{"compound": "RbTlCaCl4", "space_group": "I4mm, No. 107", "method": "r²SCAN+rVV10", "nearest neighbours (Ca–Cl) [Å]": 2.63, "nearest neighbours (Tl–Cl) [Å]": 3.00, "nearest neighbours (Rb–Cl) [Å]": 3.13}
{"compound": "I-AuBr", "space_group": "I41/amd", "method": "r²SCAN+rVV10", "nearest neighbours (Au–Br) [Å]": 2.42}
{"compound": "SrZrRh2", "space_group": "P4/mmm", "method": "DFT-r2SCAN", "nearest neighbours (Zr–Rh) [Å]": 2.77, "nearest neighbours (Sr–Rh) [Å]": 3.23}
{"compound": "Ca2RuRhSi2", "space_group": "P-4m2, No. 115", "method": "DFT-r2SCAN", "nearest neighbours (Rh–Si) [Å]": 2.41, "nearest neighbours (Ru–Si) [Å]": 2.41, "nearest neighbours (Ca–Ru) [Å]": 3.04}
{"compound": "ZnCrN2", "space_group": "I-42d, No. 122", "method": "DFT-r2SCAN", "nearest neighbours (Cr–N) [Å]": 1.86, "nearest neighbours (Zn–N) [Å]": 2.03}
{"compound": "Ba9Sb3N2", "space_group": "P-3m1, No. 164", "method": "r²SCAN+rVV10", "nearest neighbours (Ba–N) [Å]": 2.56, "nearest neighbours (Ba–Sb) [Å]": 3.84}
{"compound": "Ra3VO5", "space_group": "I4/mcm", "method": "r²SCAN+U", "nearest neighbours (V–O) [Å]": 1.79, "nearest neighbours (Ra–O) [Å]": 2.75}
{"compound": "Li2CePN", "space_group": "I4/mcm", "method": "DFT-r2SCAN", "nearest neighbours (Li–N) [Å]": 2.21, "nearest neighbours (Ce–N) [Å]": 2.22, "nearest neighbours (Li–P) [Å]": 2.62}
{"compound": "BaMg2Ru2O7", "space_group": "I4/mmm, No. 139", "method": "DFT-r2SCAN", "nearest neighbours (Ru–O) [Å]": 1.94, "nearest neighbours (Mg–O) [Å]": 2.04, "nearest neighbours (Ba–O) [Å]": 2.86}
{"compound": "PbGe2Br6", "space_group": "C2/m, No. 12", "method": "r²SCAN+rVV10", "nearest neighbours (Ge–Br) [Å]": 2.75, "nearest neighbours (Pb–Br) [Å]": 3.00}
{"compound": "Rb3PuF6", "space_group": "P2_1/c, No. 14", "method": "DFT-r2SCAN", "nearest neighbours (Pu–F) [Å]": 2.27, "nearest neighbours (Rb–F) [Å]": 2.73}
{"compound": "CuCdZnF6", "space_group": "P-31c, No. 163", "method": "DFT-r2SCAN", "nearest neighbours (Cu–F) [Å]": 2.02, "nearest neighbours (Zn–F) [Å]": 2.03, "nearest neighbours (Cd–F) [Å]": 2.25}
{"compound": "Cs2BaNpO5", "space_group": "Immm, No. 71", "method": "r²SCAN+U", "nearest neighbours (Np–O) [Å]": 2.03, "nearest neighbours (Ba–O) [Å]": 3.02, "nearest neighbours (Cs–O) [Å]": 3.04}
{"compound": "Ti6Pd5Zn", "space_group": "Cmmm, No. 65", "method": "DFT-r2SCAN", "nearest neighbours (Ti–Pd) [Å]": 2.77, "nearest neighbours (Ti–Zn) [Å]": 2.79}
{"compound": "La2C2Te", "space_group": "C2/c, No. 15", "method": "DFT-r2SCAN", "nearest neighbours (C–C) [Å]": 1.31, "nearest neighbours (La–C) [Å]": 2.50, "nearest neighbours (La–Te) [Å]": 3.31}
{"compound": "CsGeH", "space_group": "P2_1/m, No. 11", "method": "r²SCAN+rVV10", "nearest neighbours (Ge–H) [Å]": 1.60, "nearest neighbours (Cs–H) [Å]": 2.86}